crystal	symmetry	system	functional	remark	result
MgCdZnSe3	P3m1	on the lattice of MgCdZnS3	PBE	-	avg. NN distance r_NN 2.437 Å; mean Se-site bond distance (CN = 4) 2.468 Å
FeS	-	sheet	PBEsol	-	avg. NN distance r_NN 2.156 Å; thickness t measured between outermost atomic centres 2.442 Å; a-axis length 3.554 Å; mean S-site bond distance (CN = 4) 2.156 Å
FePt₃Si₄	R3, #146	cell parameters taken from FeCo₃Si₄	PBEsol	-	avg. NN distance r_NN 2.259 Å; mean Pt-site bond distance (CN = 13) 2.534 Å
FeCo₃	Pmm2, #25	+1% (001) biaxial strain, out-of-plane dimension fixed	PBEsol	-	avg. NN distance r_NN 2.464 Å; shortest bond length from Co to its first coordination sphere 2.457 Å; distance from Co to its farthest first-shell neighbor 2.512 Å
Na₆S₅O	P31m, #157	-1.5% (0001) biaxial strain, out-of-plane dimension fixed	PBEsol	-	avg. NN distance r_NN 2.257 Å; shortest bond length from O to its first coordination sphere 1.713 Å; distance from O to its farthest first-shell neighbor 1.713 Å
TiPdSi2	Pmc21	-3.6% uniaxial strain along [001], other dimensions held	PBEsol	-	avg. NN distance r_NN 2.426 Å; shortest bond length from Ti to its first coordination sphere 2.433 Å; distance from Ti to its farthest first-shell neighbor 2.761 Å
Au₃Cd	P6₃/mmc, #194	-	PBE	doubtful	avg. NN distance r_NN 2.956 Å
TaWN₂	P6̄, #174	cell parameters taken from TaTiN₂	PBEsol	-	avg. NN distance r_NN 2.050 Å; mean W-site bond distance (CN = 6) 2.112 Å
MoSe₂ (molybdenum diselenide)	-	two-dimensional crystal	PBE	-	avg. NN distance r_NN 2.548 Å; thickness t measured between outermost atomic centres 3.744 Å; a-axis length 3.281 Å; b-axis lattice constant 5.967 Å; mean Se-site bond distance (CN = 3) 2.575 Å
In₄As₃Sb	Cm, #8	+1.6% axial strain along [100] at fixed cross-section	PBEsol	-	avg. NN distance r_NN 2.672 Å; shortest bond length from In to its first coordination sphere 2.632 Å; distance from In to its farthest first-shell neighbor 2.831 Å
CuRu₃	R3̄m, #166	cell parameters taken from CuAl₃	PBEsol	-	avg. NN distance r_NN 2.689 Å; mean Ru-site bond distance (CN = 12) 2.751 Å
BaPbO₃ (barium plumbate)	Imma, #74	-1.5% axial strain along [100] at fixed cross-section	r2SCAN	-	avg. NN distance r_NN 2.268 Å; shortest bond length from O to its first coordination sphere 2.162 Å; distance from O to its farthest first-shell neighbor 2.175 Å
In₃NPAs	Imm2, #44	[010]–[001] shear strain: +6.75%	PBEsol	-	avg. NN distance r_NN 2.392 Å; shortest bond length from As to its first coordination sphere 2.561 Å; distance from As to its farthest first-shell neighbor 2.608 Å
Ag3Cd3Sn2	Pmm2	+1.5% shear strain between [001] and [100]	PBEsol	-	avg. NN distance r_NN 2.897 Å; shortest bond length from Sn to its first coordination sphere 2.996 Å; distance from Sn to its farthest first-shell neighbor 3.463 Å
YVO₃	Imma, #74	+2% axial strain along [010] at fixed cross-section	PBEsol	-	avg. NN distance r_NN 2.030 Å; shortest bond length from O to its first coordination sphere 1.965 Å; distance from O to its farthest first-shell neighbor 2.205 Å
BiFeO₃ (BFO)	R3c, #161	cell parameters taken from BiNiO₃	PBE	-	avg. NN distance r_NN 2.047 Å; mean Fe-site bond distance (CN = 6) 1.981 Å
Al₇PAs₆	Imm2, #44	+1% (001) biaxial strain, out-of-plane dimension fixed	PBE	-	avg. NN distance r_NN 2.472 Å; shortest bond length from As to its first coordination sphere 2.490 Å; distance from As to its farthest first-shell neighbor 2.504 Å
MoWAl	I4mm, #107	cell parameters taken from MoCrAl	PBEsol	-	avg. NN distance r_NN 2.584 Å; mean W-site bond distance (CN = 14) 2.788 Å
SrPbRu₂O₆	I4̄2m, #121	+1% (110) biaxial strain, out-of-plane dimension fixed	PBEsol	-	avg. NN distance r_NN 2.101 Å; shortest bond length from O to its first coordination sphere 1.982 Å; distance from O to its farthest first-shell neighbor 2.004 Å
FeCo	Pm3̄m, #221	cell parameters taken from FePd	PBEsol	-	avg. NN distance r_NN 2.597 Å; mean Co-site bond distance (CN = 8) 2.597 Å
ZrPb3S8	-	sheet, on the lattice of ZrSn3S8	PBE	-	avg. NN distance r_NN 2.625 Å; thickness t measured between outermost atomic centres 3.259 Å; mean Pb-site bond distance (CN = 6) 2.672 Å
A-type lanthana	-	-2.4% (0001) biaxial strain, out-of-plane dimension fixed	PBEsol	-	avg. NN distance r_NN 2.375 Å; shortest bond length from La to its first coordination sphere 2.306 Å; distance from La to its farthest first-shell neighbor 2.649 Å
SnGe₅Te₃Se₃	-	two-dimensional crystal	PBEsol	-	avg. NN distance r_NN 2.621 Å; thickness t measured between outermost atomic centres 2.893 Å; a-axis length 5.938 Å; b-axis lattice constant 9.252 Å; avg. 1NN shell distance (Te site) 2.815 Å
ZnO (zinc(II) oxide)	-	+2% axial strain along [0001] at fixed cross-section	PBE	-	avg. NN distance r_NN 2.015 Å; shortest bond length from Zn to its first coordination sphere 2.015 Å; distance from Zn to its farthest first-shell neighbor 2.028 Å